Simulation summary

gaseous AsFBr2⁻, doublet, anion of: dibromofluoroarsine by ωB97X-D3(BJ) → ZPE 0.082 eV
the gas-phase ion-pair formation e⁻ + Mo(EtCp)(NO) → Mo(EtCp)⁺ (rearranged) + NO⁻ + e⁻ by PBE0-D3(BJ)//ωB97X-D3(BJ) (remark: not checked against measurements; a ground state's spin is unsure) → thermochemical threshold at 0 K 8.95 eV